First-principles data

Within r2SCAN+rVV10, Pca2₁ ZrO2 with 6.25% Ge on the cation sites (stress-free, one quasi-random Zr30Ge2O64 cell, single domain, axis 1 the long one and 3 along the polarization as counted from fluorite) (remark: not checked against measurements) is found to have a C11 of 309 GPa, a C22 of 371 GPa, a C33 of 380 GPa, a C23 of 130 GPa, a C13 of 96 GPa and a C12 of 119 GPa. a neutral Ne atom interacting with a neutral Te atom in vacuum (lowest electronic state found, spin-unrestricted) was studied in scalar-relativistic r2SCAN, where its number of excess majority-spin electrons at a distance of 3 Å equals 2 and its number of excess majority-spin electrons at a distance of 3.25 Å equals 2. Within RPBE-D3//r2SCAN+rVV10, GaMe3 adsorbed on bare α-MoO3(010) (coverage 0.77 per nm², reacted: split into GaCH3 (on O) and C2H6 (unbound), 2 Ga-C bonds opened and 1 C-C bond formed) (remark: not checked against measurements; electrons probably enter the slab's conduction band, so it's sensitive to the cell and method; other products may be lower) is found to have an E_ads for reactive adsorption from the gas phase (negative if exothermic) of -1.61 eV. Within rev-vdW-DF2//r2SCAN+rVV10, the reaction Al* + 3 F* + SiI4(g) → Al vacancy + AlF2I(g) + SiFI3(g) at a top Al atom (originally bonded to 3 F and 3 O) on fluorinated α-Al2O3(0001), with 10.2 F per nm² (in a rebuilt form of the surface, 1.37 nm² cell) (remark: r2SCAN+rVV10 missed its lab check on which materials etch; the starting site has a lower form; the surface has many rebuilt forms, and lower ones may exist) is found to have an overall ΔE per removed atom of 3.87 eV. Within HSE06 ΔSCF on r2SCAN+rVV10 geometries, an N atom (in C6H18HfN3; bonded to 2 H and Hf; accepting an H bond from O) of the adsorbed product of the step O-Hf(NEtMe)3* + NH3 → O-Hf(NH2)(NEtMe)2* + HNEtMe (earlier: Hf(NEtMe)4 binds at O-H and loses NEtMe as HNEtMe) on α-cristobalite SiO2(101) with 4.9 single silanols per nm² (coverage 0.61 per nm²) (remark: not checked against measurements; the product may have lower forms) is found to have a N 1s CLS relative to N coordinated to 3 H in an isolated NH3 molecule of -2.05 eV. In at the Zn position in ordered inverse spinel dizinc stannate (P4_122) (on the 4a site with 6 O neighbours at a mean 2.13 Å) was studied in DD-RSH-CAM (remark: a further charge may be stable; this method missed its lab check), where its most positive stable charge state equals 1 e and its lowest stable charge state q equals 0.00 e. Within r²SCAN, Ta segregating to the (21-31) twin boundary of hexagonal close-packed Ru (one solute atom per 0.93 nm²) (remark: only its sign was checked against measurements; the host has moments that may be an artifact) is found to have a change in ideal work of separation per segregant atom, Rice-Wang thermodynamic model, segregant remaining at its as-fractured site (negative if embrittling) of 0.21 eV and a change in work of separation per unit area (solute left in its as-cleaved position) of 0.04 J/m². The removal of one surface atom as H2O(g) on wurtzite-structure ZnO (10-10) facet taken from the bare state to a surface loading of 1.5 H atoms per nm² (1.34 nm² cell) was studied in HSE06//r2SCAN+rVV10 (remark: not checked against measurements; an upper bound), where its ΔE_removal at the most favorable site found, with any ligands drawn from the surface equals 1.01 eV. Within r2SCAN+rVV10, single Cr atom on free-standing monolayer 1H-MoSe2 with one Se of the top layer substituted by O (remark: not checked against measurements; assumes that the spin changes freely) is found to have a penetration barrier from above, relative to the landing site of 2.15 eV and a permeation barrier through the sheet from the lower side, relative to the adsorption site where the atom lands of 1.87 eV. anatase TiO2:Sc (4 Sc replacing Ti, 2 O vacancies, 8-formula-unit cell) (lowest arrangement found, stress-free, space group C2/m, the ideal anatase cell's axes a ≤ b) was studied in LDA (remark: not checked against measurements; the anatase cell is partly reconstructed), where its unit cell parameter a equals 3.521 Å, its b-axis length equals 3.899 Å, its c-axis lattice constant equals 10.396 Å, its V per formula unit equals 34.65 Å^3 and its largest deviation of α, β or γ from 90° equals 13.5 degrees. an N dangling bond (backed by two Si) near the interface of Si3N4 on the polar faces of GaN (3.3 Å into the amorphous Si3N4 from interface 1, the Ga face, (0001), of GaN against Si3N4) was studied in TASK (remark: one site in one model; one charge is only metastable; the glass itself may hold the carrier; the same calculation in HSE06 missed its lab check), where its defect transition level (+1/0) above E_V of GaN equals -0.61 eV. Within HSE06 (relaxed in HSE06), H interstitial in amorphous In-Ga-Zn-O (In:Ga:Zn = 1:3:2) (Fermi level at the conduction band minimum, against ½H2) (remark: a learned potential made the glass; not checked against measurements) is found to have a sample-to-sample standard deviation of E_form at the most favourable site, charge state +1 of 0.17 eV and a σ(E_f) across samples (lowest-energy site, q = -1, only the hydride for q = -1) of 0.13 eV. Within HSE06 on r2SCAN geometries, an H atom (neighbours Zn at 1.60 Å (which has 4 O); nearest O at 2.30 and 2.45 Å) at interstitial H (charge 0; as H on metal; nearest metals Zn at 1.6 Å, Ga at 2.6 Å, Zn at 3.2 Å, Ga at 3.4 Å and In at 3.4 Å) in amorphous In-Ga-Zn-O (In:Ga:Zn = 1:2:1) (remark: a learned potential made the glass; the structure isn't a minimum in HSE06; this form is never the stable one in HSE06) is found to have a s-orbital spin population in the atom's PAW sphere of 0.224 electrons. The reaction H* + H* → H2(g) (recombinative desorption) at neighbouring atoms of two dimers in one row (Si-H and Si-H) on otherwise clean silicon (001)-2×1 surface with one gallium atom just beneath the site (2.36 nm² cell) was studied in r2SCAN+rVV10 (remark: this method missed its lab check on barriers; a bare dimer is flat rather than buckled in some state), where its activation energy E_a equals 2.17 eV and its reverse activation barrier measured from the adsorbed final state equals 0.09 eV. gaseous CF2Cl2 (name: dichlorodifluoromethane) was studied in PBE0-D3(BJ)//ωB97X-D3(BJ) (remark: not checked against measurements), where its adiabatic electron affinity (anion strongly elongated) equals 0.73 eV and its VDE of the anion (substantial bond elongation) equals 3.06 eV. a polar o-phase (Pca21) ZrO2 (101) film with 8 layers of metal ions and vacuum on both sides (polar axis c, with 1 × (NH2⁻ added on the positive face and H⁺ added on the negative face) per 37 Å² cell) was studied in r2SCAN+rVV10 (remark: not checked against measurements; sensitive to the arrangement of H; the k-mesh can miss a band edge), where its ionisation energy of the positively polarised face equals 6.13 eV, its E_vac − E_VBM at the negative polar surface equals 5.95 eV, its electron affinity (positive polarization face) equals 2.21 eV, its electron affinity χ of the negatively poled surface equals 2.03 eV and its calculated band gap (counting any surface states) equals 3.93 eV. the gas-phase formation of CH3SiCl(CH3)SiH3 and CH4 from SiCl(CH3)3 and SiH4 by silylation was studied in transition-state theory with Eckart tunneling on PBE0-D3(BJ)//ωB97X-D3(BJ) (remark: not checked against measurements), where its log10 of the high-pressure-limit rate constant (cm³ molecule⁻¹ s⁻¹) at 100 °C equals -52.8, its log10 of the high-pressure-limit rate constant (cm³ molecule⁻¹ s⁻¹) at 200 °C equals -44.6, its log10 of the high-pressure-limit rate constant (cm³ molecule⁻¹ s⁻¹) at 300 °C equals -39.1 and its log10 of the high-pressure-limit rate constant (cm³ molecule⁻¹ s⁻¹) at 400 °C equals -35.2. atomic O adsorbed on bare β-Ga2O3(010) (coverage 0.73 per nm²) was studied in r2SCAN+rVV10 (remark: the gap nearly closes, so it's sensitive to the cell and method; the surface is metastable, as it has a lower form), where its adsorbate charge state from Bader charge analysis (net charge, electron gain negative) equals -0.75 e, its ΔE_vac on adsorption equals 0.23 eV and its absolute net spin population of the adsorbate from Hirshfeld analysis equals 0.80 Bohr magnetons. Within HSE, a vacancy of B in h-BN (P63/mmc) (at the measured lattice, charge -2, spin 1/2, about Cs symmetry, nucleus: N with 2 B at 1.39 to 1.40 Å, with the most spin, mean of 2 alike) is found to have a ¹⁴N principal hyperfine coupling constant (smallest in magnitude) of 76.6 MHz, an intermediate-magnitude principal value of the ¹⁴N hyperfine tensor of 79.8 MHz, an A(¹⁴N) principal value (largest in magnitude) of 144 MHz and a core spin-polarisation contribution to the ¹⁴N Fermi contact term of -21.5 MHz. An O atom (bonded to 1 In and 2 Ga; 3.87 Å from the defect) at interstitial H (charge +1; as a hydroxyl; nearest metals Zn at 2.2 Å, Ga at 2.5 Å, Ga at 2.8 Å, Zn at 2.8 Å and In at 3.0 Å) in amorphous In-Ga-Zn-O (In:Ga:Zn = 3:1:2) was studied in HSE06 on r2SCAN geometries (remark: such values missed their lab check; a learned potential made the glass; the sign means little, as η is near 1), where its ¹⁷O quadrupolar coupling constant C_Q equals -4.95 MHz. Within RPBE//rev-vdW-DF2, the surface reaction cyclo[CH(SiH)CHCHCHCH](ads) → cyclo[CH(Si)CHCHCHCH](ads) + H(ads) on CoSi2(110) with mixed Co/Si termination (remark: the saddle has no imaginary mode on a rigid slab) is found to have a reaction barrier measured from the adsorbed reactant of 0.05 eV. Within GGA-PBEsol, a Mo monomer on Mg(0001) (remark: the same calculation in r2SCAN+rVV10 missed its lab check on barriers) is found to have a lowest hopping diffusion barrier of 0.054 eV and a surface exchange barrier of 0.153 eV. The etch step *AsH + HBr(g) → Br (on 2 Ga) + *AsH-H (HBr splitting its H-Br bond) on GaAs(100)-(2×2), ending in As dimers with one H each (1.28 nm² cell) was studied in transition-state theory on r2SCAN+rVV10 (remark: not checked against measurements), where its common logarithm of the reaction frequency per free site in s⁻¹ at 25 °C, gas supplied at 1 Torr equals -2.9, its common logarithm of the reaction frequency per free site in s⁻¹ at 250 °C, gas supplied at 1 Torr equals -0.4, its common logarithm of the reaction frequency per free site in s⁻¹ at 600 °C, gas supplied at 1 Torr equals 1.1, its log10 of the rate constant (s⁻¹) from the adsorbed state at 25 °C equals 1.1, its log10 of the rate constant (s⁻¹) from the adsorbed state at 250 °C equals 6.0 and its log10 of the rate constant (s⁻¹) from the adsorbed state at 600 °C equals 8.7. Within HSE06+D3(BJ)//r2SCAN+rVV10, a 4-atom Mo cluster on bare β-Si3N4(0001) (lowest form found, unreacted with the surface) (remark: the same calculation in r2SCAN+rVV10 missed its lab check; an atom lies within the surface; the surface is metastable, as it has a lower form) is found to have an E_b = [n E_adatom/slab − E_cluster/slab − (n − 1) E_slab]/n of -0.15 eV, an average binding energy per atom of the supported cluster, free-atom reference (positive = bound) of 5.10 eV and an energy required to break up into separate 2- and 2-atom clusters on the surface of -0.37 eV. Within HSE06//r2SCAN+rVV10, the removal of one surface atom as SiH3(g) on H/Si(100), coverage 13.5 H nm⁻², adsorbed on the clean p(2×2) buckled-dimer reconstruction (1.18 nm² cell) (remark: not checked against measurements; a rebuilt layer, which a real surface needn't reach; an upper bound) is found to have a ΔE_removal at the most favorable site found, with any ligands drawn from the surface of 3.01 eV. Within scalar-relativistic r2SCAN, a neutral V atom interacting with a neutral Au atom in vacuum (lowest electronic state found) is found to have an ε_HOMO(R = 1.3 Å) of -4.03 eV, an ε_HOMO(R = 1.4 Å) of -3.66 eV, an ε_HOMO(R = 1.5 Å) of -3.25 eV, an ε_HOMO(R = 1.6 Å) of -3.37 eV, an ε_HOMO(R = 1.8 Å) of -3.80 eV and an ε_HOMO(R = 2 Å) of -3.88 eV. Within HSE, Ni at the B position in zinc-blende boron monophosphide (F-43m) (remark: less sure for a partly filled d or f shell; this method missed its lab check) is found to have a donor level (1+/0) above E_v of 0.33 eV, a donor level (1+/0) below E_c of 1.63 eV, an acceptor level (0/1-) above E_v of 1.12 eV and an acceptor level (0/1-) below E_c of 0.84 eV. Within HSE06-D3(BJ)//r2SCAN+rVV10 with a ωB97M-V cluster correction, the reaction Ge2H6(g) → Ge2H5* + H* (dissociative adsorption) at the two atoms of one dimer (bare Ge and bare Ge) on hydrogen-passivated (2×1) reconstruction of the germanium (001) surface, outside the reaction site (2.56 nm² cell) (remark: r2SCAN+rVV10 missed its lab check on barriers) is found to have an E_a from the adsorbed state of 0.79 eV, a ΔE_TS with reactants at infinite separation as reference of 0.12 eV, a reverse activation energy of 2.30 eV and an energetic span δE, max(E_j − E_i) with state j after state i of 0.79 eV. Within ωB97M-V/SMD//B3LYP-D4, acid-assisted Ge–F hydrolysis of Ge(OH)3-F in water (acid: H3O⁺) (3 further explicit waters, etchant at 1 mol/L, an alternative to the lowest path found, associative path) (remark: this method missed its lab check; probably too high, as the hydronium must stay beside the bond) is found to have an effective activation Gibbs energy at 25 °C (maximum rise above the lowest preceding minimum, reactants included) of 72.9 kJ mol⁻¹. A Hf vacancy in hafnon (hafnium(IV) silicate) (net spin 1 μB at charge -3 and 0 μB at charge -4) was studied in r²SCAN (remark: one charge is never the lowest (negative U); less sure for a partly filled level; this method missed its lab check), where its transition level (3-/4-) above E_v equals 1.31 eV and its transition level (3-/4-) below E_c equals 4.69 eV. A Cl atom (bonded to S; one of 2 alike) of gaseous sulfuryl chloride (SO2Cl2) (isolated molecule) was studied in r2SCAN on r2SCAN+rVV10 geometries, where its Q_Bader of Cl (ground state) equals -0.20 e and its Bader charge of Cl with the core hole (hole charge included) equals 0.30 e. The reaction MoCp2H2 → MoH(C5H5)2* + H* (MoCp2H2 = bis(cyclopentadienyl)dihydridomolybdenum) on clean platinum (111) surface (1.07 nm² cell) was studied in optB88-vdW//r2SCAN+rVV10 (remark: not checked against measurements; its electronic state is in doubt), where its reaction energy before product desorption, relative to the separated reactants equals -2.09 eV.